DFT results

clean Ag(111), ordered monolayer of the carboxylic acid C13H26O2 (R-COOH → RCOO* + ½ H2, R = dodecyl), 4.63 molecules/nm², 1 per cell by BEEF-vdW on rev-vdW-DF2 geometries (remark: this kind of calculation missed its lab check; such changes were mostly too negative) -> work function change upon coating -0.39 eV
clean Cu(100), ordered monolayer of the phosphonic acid C10H6F17O3P (R-PO(OH)2 → RPO3H* + ½ H2, R = 1H,1H,2H,2H-perfluorodecyl), 3.16 molecules/nm², 1 per cell by r2SCAN+rVV10 on rev-vdW-DF2 geometries (remark: this kind of calculation missed its lab check; such changes were mostly too negative) -> work function change upon coating 0.24 eV
bare rutile TiO2(110), ordered monolayer of the thiol C4H10S (R-SH → RS* + H*, R = butyl, H* on a surface anion), 3.49 molecules/nm², 2 per cell by optB88-vdW on rev-vdW-DF2 geometries (remark: this kind of calculation missed its lab check; sensitive to the slab's thickness; such changes were mostly too negative; protons moved, so the layer isn't quite the equation's product) -> work function shift relative to the uncoated surface, from the vacuum potential step in the absence of band bending -1.27 eV
Al₂O₃(0001) (α phase, clean surface), ordered monolayer of the carboxylic acid C9H18O2 (R-COOH → RCOO* + H*, R = octyl, H* on a surface anion), 2.56 molecules/nm², 1 per cell by BEEF-vdW on rev-vdW-DF2 geometries (remark: this kind of calculation missed its lab check; such changes were mostly too negative) -> work function shift relative to the uncoated surface, from the vacuum potential step in the absence of band bending -1.17 eV
clean Ru(0001), ordered monolayer of the carboxylic acid C13H10O2 (R-COOH → RCOO* + ½ H2, R = biphenyl-4-yl), 3.17 molecules/nm², 1 per cell by BEEF-vdW on rev-vdW-DF2 geometries (remark: this kind of calculation missed its lab check; such changes were mostly too negative) -> work function change upon coating -1.34 eV
bare monoclinic HfO2(001), ordered monolayer of the thiol C6H6S (R-SH → RS* + H*, R = phenyl, H* on a surface anion), 2.53 molecules per nm², 2 per cell by optB88-vdW on rev-vdW-DF2 geometries (remark: this kind of calculation missed its lab check; such changes were mostly too negative; includes a rearrangement of the surface) -> work function shift relative to the uncoated surface, from the vacuum potential step in the absence of band bending -0.71 eV
pristine TiN(100), ordered monolayer of the alkyne C10H18 (R-C≡CH → RCC* + ½ H2, R = octyl), 3.74 molecules/nm², 1 per cell by BEEF-vdW on rev-vdW-DF2 geometries (remark: this kind of calculation missed its lab check; such changes were mostly too negative) -> work function change upon coating 0.84 eV
clean W(110), ordered monolayer of the alcohol C8H18O (R-OH → RO* + ½ H2, R = octyl), 4.04 molecules/nm², 2 per cell by r2SCAN+rVV10 on rev-vdW-DF2 geometries (remark: this kind of calculation missed its lab check; such changes were mostly too negative) -> work function change upon coating -2.33 eV
pristine Cu₂O(111), ordered monolayer of the carboxylic acid C11H5F17O2 (R-COOH → RCOO* + H*, R = 1H,1H,2H,2H-perfluorodecyl, H* on a surface anion), 3.23 molecules/nm², 1 per cell by optB88-vdW on rev-vdW-DF2 geometries (remark: this kind of calculation missed its lab check; such changes were mostly too negative; a non-stoichiometric surface may be more stable; includes a rearrangement of the surface) -> work function shift relative to the uncoated surface, from the vacuum potential step in the absence of band bending 0.54 eV
clean Co(0001), ordered monolayer of the alcohol C4H10O (R-OH → RO* + ½ H2, R = butyl), 4.76 molecules/nm², 1 per cell by r2SCAN+rVV10 on rev-vdW-DF2 geometries (remark: this kind of calculation missed its lab check; such changes were mostly too negative) -> work function change upon coating -2.13 eV
clean monoclinic WO₃(001), ordered monolayer of the phosphonic acid C4H11O3P (R-PO(OH)2 → RPO3H* + H*, R = butyl, H* on a surface anion), 1.84 molecules/nm², 1 per cell by BEEF-vdW on rev-vdW-DF2 geometries (remark: this kind of calculation missed its lab check; such changes were mostly too negative; protons moved, so the layer isn't quite the equation's product) -> work function shift relative to the uncoated surface, from the vacuum potential step in the absence of band bending -1.18 eV
clean Mo(110), ordered monolayer of the phosphonic acid C12H11O3P (R-PO(OH)2 → RPO3H* + ½ H2, R = biphenyl-4-yl), 3.58 molecules/nm², 1 per cell by optB88-vdW on rev-vdW-DF2 geometries (remark: this kind of calculation missed its lab check; such changes were mostly too negative; noisy by about 0.05 eV) -> work function change upon coating -1.84 eV